Simulation summary

r²SCAN+U gives Ba1 Cu1 Fe1 O5 Y1 (P4mm) (at 600 K) a median phonon group velocity (heat-carrying modes, minimum-κ direction) of 2.0 km/s and a median τ of heat-carrying phonons along the direction of lowest κ of 6.6 ps. r2SCAN gives Cu2 F8 Zn1 (P21/c) (at 300 K) a median phonon group velocity (heat-carrying modes, minimum-κ direction) of 1.4 km/s and a median τ of heat-carrying phonons along the direction of lowest κ of 4.9 ps. r²SCAN+rVV10 gives CsIn7S9 (Pmmn) (at 600 K) a median phonon group velocity (heat-carrying modes, κ_max direction) of 1.2 km/s and a median τ of heat-carrying phonons along the κ_max direction of 2.7 ps. r²SCAN+rVV10 gives 2H-molybdenum(IV) selenide (at 300 K) a median phonon group velocity (heat-carrying modes, κ_max direction) of 2.6 km/s and a median τ of heat-carrying phonons along the κ_max direction of 29 ps. r²SCAN+U predicts that Na2NiO2 (Cmc21) (at 300 K) has a median phonon group velocity (heat-carrying modes, κ_max direction) of 4.0 km/s and a median τ of heat-carrying phonons along the κ_max direction of 3.1 ps. r2SCAN predicts that CuO (I4/m) (at 600 K) has a median phonon group velocity (heat-carrying modes, minimum-κ direction) of 2.3 km/s and a median τ of heat-carrying phonons along the direction of lowest κ of 23 ps. r2SCAN gives Cr3 Ni1 S6 (R-3) (at 300 K) a median phonon group velocity (heat-carrying modes, κ_max direction) of 2.6 km/s and a median τ of heat-carrying phonons along the κ_max direction of 9.7 ps. r2SCAN predicts that RbNaTiO3 (C2/c) (at 300 K) has a median phonon group velocity (heat-carrying modes, κ_max direction) of 3.0 km/s and a median τ of heat-carrying phonons along the κ_max direction of 1.8 ps. r2SCAN predicts that Cs4Pa3O10 (I4/mmm) (at 300 K) has a median phonon group velocity (heat-carrying modes, minimum-κ direction) of 1.2 km/s and a median τ of heat-carrying phonons along the direction of lowest κ of 30 ps. r²SCAN+rVV10 gives Ge1 Se3 Si1 (P-31m) (at 600 K) a median phonon group velocity (heat-carrying modes, κ_max direction) of 1.9 km/s and a median τ of heat-carrying phonons along the κ_max direction of 5.9 ps. r2SCAN predicts that O5 Pb1 Ti2 (Pmmn) (at 300 K) has a median phonon group velocity (heat-carrying modes, κ_max direction) of 2.1 km/s and a median τ of heat-carrying phonons along the κ_max direction of 1.7 ps. r2SCAN gives Al1 Cs3 Ge2 O7 (C2/c) (at 300 K) a median phonon group velocity (heat-carrying modes, minimum-κ direction) of 1.1 km/s and a median τ of heat-carrying phonons along the direction of lowest κ of 14 ps.